At the r2SCAN+rVV10 level, CaSb₂O₆ (112̄0) on a SnO₂ (100) substrate shows a work of separation of 1.56 J/m², a shortest distance across of 1.95 Å and an interface dipole of -0.212 eV.